First-principles data

DFT-r2SCAN gives NaSiBO4 in P1 a net spin moment of 0.00 Bohr magnetons per atom.
DFT-r2SCAN gives BaHf2N3 in P-3m1 a formation energy per atom of -1.65 eV atom⁻¹.
DFT-r2SCAN gives the (110) surface of TaO2 (tantalum dioxide) in I4_1/a a surface energy of 1.35 J m-2.
DFT-r2SCAN predicts that the PrSmAl2O6 (10-14) surface in R32 has a surface energy of 1.55 J m-2.